Calculated properties

r2SCAN gives a (10-10)-oriented surface of Co1 Ga2 Zr6 (space group P-62m, No. 189) an electron work function of 3.74 eV.